Computed values

r2SCAN+U predicts that Y2FeSbO7 [Imma] has a total magnetic moment per atom of 0.0 Bohr magnetons per atom.
r²SCAN predicts that Ti4GaAl5 [P4/m] has a total magnetic moment per atom of 0.0 Bohr magnetons per atom.
r²SCAN gives Bi2MgTiO6 [P21/c] a total magnetic moment per atom of 0.0 Bohr magnetons per atom.
r2SCAN+U gives PdV₂O₆ [C2/c, #15] a total magnetic moment per atom of 0.0 Bohr magnetons per atom.
r²SCAN gives LiNiMnO4 [Imma] a total magnetic moment per atom of 0.1 Bohr magnetons per atom.
r2SCAN+rVV10 gives LiMgAs [F4̄3m, #216] a total magnetic moment per atom of 0.0 Bohr magnetons per atom.
r2SCAN0 predicts that Lu₂CdO₄ [Fd3̄m, #227] has a total magnetic moment per atom of 0.0 Bohr magnetons per atom.
r²SCAN predicts that PrThPd₆ [P4/mmm, #123] (remark: 4f moments left out) has a total magnetic moment per atom of 0.0 Bohr magnetons per atom.
r2SCAN+U predicts that CuFeO3 [C2/m] has a total magnetic moment per atom of 0.0 Bohr magnetons per atom.
r²SCAN predicts that ZrSnO₄ [Cmmm, #65] has a total magnetic moment per atom of 0.0 Bohr magnetons per atom.
r2SCAN+rVV10 predicts that anti-PbCl2-type Rb₂S has a total magnetic moment per atom of 0.0 Bohr magnetons per atom.
r2SCANh predicts that Mg₂Ga₂Te₅ [P3̄m1, #164] has a total magnetic moment per atom of 0.0 Bohr magnetons per atom.
HSEsol gives ordered Cd₀.₂₅Zn₀.₇₅Se [P4̄3m, #215] a total magnetic moment per atom of 0.0 Bohr magnetons per atom.
r2SCAN+rVV10 predicts that Ti₁₀Sn₃Sb₃ [P6̄2m, #189] has a total magnetic moment per atom of 0.1 Bohr magnetons per atom.
rev-vdW-DF2 predicts that half-Heusler ScAuSn has a total magnetic moment per atom of 0.0 Bohr magnetons per atom.
r2SCAN+rVV10 gives Al₂BiSb [I4̄2d, #122] a total magnetic moment per atom of 0.0 Bohr magnetons per atom.
r²SCAN predicts that DyPtSn [P6̄2m, #189] (remark: 4f moments left out) has a total magnetic moment per atom of 0.0 Bohr magnetons per atom.
r²SCAN predicts that Sc₃SnC [Pm3̄m, #221] has a total magnetic moment per atom of 0.0 Bohr magnetons per atom.
r²SCAN predicts that B2 PdBe has a total magnetic moment per atom of 0.0 Bohr magnetons per atom.
r²SCAN predicts that Zr₃BiN [Cmcm, #63] has a total magnetic moment per atom of 0.0 Bohr magnetons per atom.
r²SCAN gives Ti₂C [R3̄m, #166] a total magnetic moment per atom of 0.0 Bohr magnetons per atom.
r²SCAN gives ThNiHg [Cmcm, #63] a total magnetic moment per atom of 0.0 Bohr magnetons per atom.
r2SCAN+rVV10 predicts that CaIrSn [P4/nmm] has a total magnetic moment per atom of 0.0 Bohr magnetons per atom.
r²SCAN gives monoclinic HfO2 [P21/c] a total magnetic moment per atom of 0.0 Bohr magnetons per atom.